Calculated properties

We ran r2SCAN meta-GGA on a Ga atom (bonded to 4 O; 3.44 Å from the defect) at interstitial H (charge +1; as a hydroxyl; nearest metals Ga at 2.3 Å, In at 2.5 Å, In at 2.8 Å, In at 3.1 Å and Zn at 3.2 Å) in amorphous InGaZnO4 (cooled at 3 K/ps) (remark: not checked against measurements; a learned potential made the glass; without the cell's charged background, about 0.2 eV higher per unit of positive charge; with the core hole its sign may differ) and found that its initial-state Ga 1s core-level binding energy shift relative to the Ga average in the defect-free film is -0.31 eV and its initial-state chemical shift of the Ga 1s XPS binding energy from the same atom's defect-free value is 0.10 eV.
We ran r2SCAN meta-GGA on a Ga atom (bonded to 5 O; 3.89 Å from the defect) at an O vacancy holding one H (charge +1; as H on metal; the missing O was bonded to 3 Ga; nearest metals Ga at 1.8 Å, Ga at 1.8 Å, Ga at 2.6 Å, Ga at 3.1 Å and Ga at 3.4 Å) in Ga2O3 in the amorphous phase (remark: not checked against measurements; a learned potential made the glass; without the cell's charged background, about 0.2 eV higher per unit of positive charge; with the core hole its sign may differ) and found that its initial-state Ga 1s core-level binding energy shift relative to the Ga average in the defect-free film is 0.04 eV and its initial-state chemical shift of the Ga 1s XPS binding energy from the same atom's defect-free value is 0.14 eV.
When a Ga atom (bonded to 5 O; 3.71 Å from the defect) at an O vacancy holding two H (charge 0; as two H on metals; the missing O was bonded to 3 Ga; nearest metals Ga at 2.0 Å, Ga at 2.0 Å, Ga at 2.5 Å, Ga at 3.2 Å and Ga at 3.6 Å) in amorphous ternary oxide containing indium and gallium in a mole ratio of 1 to 5 is calculated with r2SCAN meta-GGA (remark: not checked against measurements; a learned potential made the glass; with the core hole its sign may differ), the initial-state Ga 1s core-level binding energy shift relative to the Ga average in the defect-free film is -0.16 eV and the initial-state chemical shift of the Ga 1s XPS binding energy from the same atom's defect-free value is -0.02 eV.
We ran r2SCAN meta-GGA on a Ga atom (bonded to 5 O; 3.88 Å from the defect) at an O vacancy holding two H (charge 0; as two H on metals; the missing O was bonded to 1 In and 2 Ga; nearest metals Ga at 1.9 Å, Ga at 2.0 Å, In at 2.3 Å, In at 3.2 Å and Ga at 3.2 Å) in amorphous ternary oxide containing indium and gallium in a mole ratio of 3 to 1 (remark: not checked against measurements; a learned potential made the glass; with the core hole its sign may differ) and found that its initial-state Ga 1s core-level binding energy shift relative to the Ga average in the defect-free film is -0.21 eV and its initial-state chemical shift of the Ga 1s XPS binding energy from the same atom's defect-free value is 0.00 eV.
We ran r2SCAN meta-GGA on a Ga atom (bonded to 4 O; 2.65 Å from the defect) at interstitial H (charge -1; as H on metal; nearest metals In at 1.9 Å, In at 2.0 Å, Ga at 2.6 Å, Ga at 3.1 Å and In at 3.1 Å) in a-InGaZnO (In:Ga:Zn = 2:2:1) (remark: not checked against measurements; a learned potential made the glass; usually not the lowest form at this charge; without the cell's charged background, about 0.2 eV higher per unit of positive charge; with the core hole its sign may differ) and found that its initial-state Ga 1s core-level binding energy shift relative to the Ga average in the defect-free film is -0.03 eV and its initial-state chemical shift of the Ga 1s XPS binding energy from the same atom's defect-free value is -0.04 eV.
When a Ga atom (with a share of the trapped electrons; neighbours O at 1.87, 1.92 and 1.92 Å; nearest metal Zn at 2.56 Å; 1.68 Å from the defect) at an O vacancy (charge 0; the missing O was bonded to 1 In, 1 Ga and 2 Zn; nearest metals Ga at 1.7 Å, Zn at 1.7 Å, Zn at 1.9 Å, In at 2.8 Å and Ga at 3.5 Å) in amorphous In-Ga-Zn oxide (In:Ga:Zn = 1:3:6) is calculated with r2SCAN meta-GGA (remark: not checked against measurements; a learned potential made the glass; with the core hole its sign may differ), the initial-state Ga 1s core-level binding energy shift relative to the Ga average in the defect-free film is 0.22 eV and the initial-state chemical shift of the Ga 1s XPS binding energy from the same atom's defect-free value is 0.24 eV.
We ran r2SCAN meta-GGA on a Ga atom (with a share of the trapped electrons; neighbours O at 1.90, 1.94 and 1.97 Å; nearest metal In at 2.75 Å; 1.58 Å from the defect) at an O vacancy (charge 0; the missing O was bonded to 3 In and 1 Ga; nearest metals Ga at 1.6 Å, In at 1.9 Å, In at 2.4 Å, In at 2.4 Å and Ga at 3.5 Å) in a-InGaZnO (In:Ga:Zn = 2:1:2) (remark: not checked against measurements; a learned potential made the glass; with the core hole its sign may differ) and found that its initial-state Ga 1s core-level binding energy shift relative to the Ga average in the defect-free film is 0.36 eV and its initial-state chemical shift of the Ga 1s XPS binding energy from the same atom's defect-free value is 0.11 eV.
When a Ga atom (bonded to 5 O; 3.81 Å from the defect) at an O vacancy holding one H (charge -1; as H on metal; the missing O was bonded to 2 In and 2 Zn; nearest metals Ga at 1.6 Å, In at 1.6 Å, Zn at 2.1 Å, Ga at 3.2 Å and Zn at 3.4 Å) in a-InGaZnO (In:Ga:Zn = 3:1:1) is calculated with r2SCAN meta-GGA (remark: not checked against measurements; a learned potential made the glass; it may ionize in a larger cell; metals trap two of the electrons, and in HSE06 such forms are almost never as stable as charge +1; without the cell's charged background, about 0.2 eV higher per unit of positive charge; with the core hole its sign may differ), the initial-state Ga 1s core-level binding energy shift relative to the Ga average in the defect-free film is -0.17 eV and the initial-state chemical shift of the Ga 1s XPS binding energy from the same atom's defect-free value is 0.09 eV.
When a Ga atom (bonded to 3 O and 1 H; to 4 O without the defect; 1.87 Å from the defect) at an O vacancy holding one H (charge +1; as H on metal; the missing O was bonded to 2 Ga and 1 Zn; nearest metals Zn at 1.9 Å, Ga at 1.9 Å, Ga at 1.9 Å, Ga at 3.2 Å and Ga at 3.4 Å) in a-InGaZnO (In:Ga:Zn = 1:1:4) is calculated with r2SCAN meta-GGA (remark: not checked against measurements; a learned potential made the glass; without the cell's charged background, about 0.2 eV higher per unit of positive charge; with the core hole its sign may differ), the initial-state Ga 1s core-level binding energy shift relative to the Ga average in the defect-free film is 0.63 eV and the initial-state chemical shift of the Ga 1s XPS binding energy from the same atom's defect-free value is 0.80 eV.
We ran r2SCAN meta-GGA on a Ga atom (bonded to 4 O; 2.55 Å from the defect) at an O vacancy (charge +2; the missing O was bonded to 1 In and 3 Ga; nearest metals In at 2.0 Å, Ga at 2.3 Å, Ga at 2.5 Å, Ga at 2.6 Å and Ga at 2.9 Å) in amorphous ternary oxide containing indium and gallium in a mole ratio of 1 to 1 (remark: not checked against measurements; a learned potential made the glass; without the cell's charged background, about 0.2 eV higher per unit of positive charge; with the core hole its sign may differ) and found that its initial-state Ga 1s core-level binding energy shift relative to the Ga average in the defect-free film is -0.01 eV and its initial-state chemical shift of the Ga 1s XPS binding energy from the same atom's defect-free value is -0.12 eV.
When a Ga atom (neighbours O at 1.89, 1.91, 1.92, 1.94 and 2.20 Å; nearest metal Ga at 3.00 Å; 2.07 Å from the defect) at an O vacancy (charge +2; the missing O was bonded to 1 In and 2 Ga; nearest metals Ga at 2.1 Å, Ga at 2.3 Å, Ga at 2.5 Å, In at 2.9 Å and Ga at 2.9 Å) in a-InGaZnO (In:Ga:Zn = 1:4:1) is calculated with r2SCAN meta-GGA (remark: not checked against measurements; a learned potential made the glass; without the cell's charged background, about 0.2 eV higher per unit of positive charge; with the core hole its sign may differ), the initial-state Ga 1s core-level binding energy shift relative to the Ga average in the defect-free film is 0.85 eV and the initial-state chemical shift of the Ga 1s XPS binding energy from the same atom's defect-free value is 0.82 eV.
When a Ga atom (bonded to 4 O; 3.97 Å from the defect) at interstitial H (charge -1; as H on metal; nearest metals Zn at 1.8 Å, In at 1.9 Å, Zn at 3.0 Å, Zn at 3.1 Å and In at 3.2 Å) in a-InGaZnO (In:Ga:Zn = 4:2:3) is calculated with r2SCAN meta-GGA (remark: not checked against measurements; a learned potential made the glass; usually not the lowest form at this charge; without the cell's charged background, about 0.2 eV higher per unit of positive charge; with the core hole its sign may differ), the initial-state Ga 1s core-level binding energy shift relative to the Ga average in the defect-free film is -0.25 eV and the initial-state chemical shift of the Ga 1s XPS binding energy from the same atom's defect-free value is 0.02 eV.
When a Ga atom (neighbours O at 1.81, 1.85 and 1.85 Å; H at 1.64 Å; nearest metal Ga at 3.06 Å; 1.64 Å from the defect) at an O vacancy holding two H (charge 0; as two H on metals; the missing O was bonded to 2 Ga and 1 Zn; nearest metals Ga at 1.7 Å, Zn at 2.0 Å, Ga at 2.0 Å, Ga at 3.1 Å and In at 3.4 Å) in a-InGaZnO (In:Ga:Zn = 1:3:2) is calculated with r2SCAN meta-GGA (remark: not checked against measurements; a learned potential made the glass; with the core hole its sign may differ), the initial-state Ga 1s core-level binding energy shift relative to the Ga average in the defect-free film is 0.25 eV and the initial-state chemical shift of the Ga 1s XPS binding energy from the same atom's defect-free value is 0.46 eV.
When a Ga atom (bonded to 5 O; 2.37 Å from the defect) at interstitial H (charge +1; as a hydroxyl; nearest metals Ga at 2.4 Å, Zn at 2.4 Å, Ga at 2.6 Å, Ga at 3.1 Å and Ga at 3.2 Å) in amorphous Ga-Zn oxide (Ga:Zn = 5:1) is calculated with r2SCAN meta-GGA (remark: not checked against measurements; a learned potential made the glass; without the cell's charged background, about 0.2 eV higher per unit of positive charge; with the core hole its sign may differ), the initial-state Ga 1s core-level binding energy shift relative to the Ga average in the defect-free film is 0.43 eV and the initial-state chemical shift of the Ga 1s XPS binding energy from the same atom's defect-free value is 0.74 eV.
We ran r2SCAN meta-GGA on a Ga atom (bonded to 4 O; 2.85 Å from the defect) at interstitial H (charge -1; as a hydroxyl; nearest metals In at 2.5 Å, In at 2.8 Å, In at 2.8 Å, Ga at 2.8 Å and Zn at 2.9 Å) in a-InGaZnO (In:Ga:Zn = 10:1:1) (remark: not checked against measurements; a learned potential made the glass; it may ionize in a larger cell; metals trap two of the electrons, and in HSE06 such forms are almost never as stable as charge +1; includes a lasting rearrangement of the glass; without the cell's charged background, about 0.2 eV higher per unit of positive charge; with the core hole its sign may differ) and found that its initial-state Ga 1s core-level binding energy shift relative to the Ga average in the defect-free film is -0.19 eV and its initial-state chemical shift of the Ga 1s XPS binding energy from the same atom's defect-free value is -0.07 eV.
When a Ga atom (bonded to 4 O; 3.78 Å from the defect) at interstitial H (charge +1; as a hydroxyl; nearest metals Zn at 2.3 Å, In at 2.6 Å, In at 2.7 Å, In at 2.7 Å and Zn at 3.0 Å) in amorphous In-Ga-Zn oxide (In:Ga:Zn = 5:1:3) is calculated with r2SCAN meta-GGA (remark: not checked against measurements; a learned potential made the glass; without the cell's charged background, about 0.2 eV higher per unit of positive charge; with the core hole its sign may differ), the initial-state Ga 1s core-level binding energy shift relative to the Ga average in the defect-free film is 0.34 eV and the initial-state chemical shift of the Ga 1s XPS binding energy from the same atom's defect-free value is 0.03 eV.
When a Ga atom (bonded to 5 O; 3.46 Å from the defect) at an O vacancy holding one H (charge +1; as H on metal; the missing O was bonded to 1 In and 3 Ga; nearest metals Ga at 2.1 Å, Ga at 2.1 Å, In at 2.2 Å, Ga at 2.4 Å and Ga at 3.2 Å) in amorphous ternary oxide containing indium and gallium in a mole ratio of 1 to 2 is calculated with r2SCAN meta-GGA (remark: not checked against measurements; a learned potential made the glass; without the cell's charged background, about 0.2 eV higher per unit of positive charge; with the core hole its sign may differ), the initial-state Ga 1s core-level binding energy shift relative to the Ga average in the defect-free film is 0.12 eV and the initial-state chemical shift of the Ga 1s XPS binding energy from the same atom's defect-free value is 0.07 eV.
When a Ga atom (bonded to 6 O; 3.44 Å from the defect) at an O vacancy (charge +2; the missing O was bonded to 2 In and 2 Ga; nearest metals Ga at 2.2 Å, In at 2.6 Å, In at 2.7 Å, Ga at 2.7 Å and Ga at 3.4 Å) in amorphous ternary oxide containing indium and gallium in a mole ratio of 2 to 1 is calculated with r2SCAN meta-GGA (remark: not checked against measurements; a learned potential made the glass; without the cell's charged background, about 0.2 eV higher per unit of positive charge; with the core hole its sign may differ), the initial-state Ga 1s core-level binding energy shift relative to the Ga average in the defect-free film is 0.07 eV and the initial-state chemical shift of the Ga 1s XPS binding energy from the same atom's defect-free value is 0.06 eV.